DFT results

* Rh-for-Pt substitution in a freestanding 1T-phase PtS2 monolayer: rev-vdW-DF2 preferred charge state when the Fermi level lies at the middle of the band gap -1 e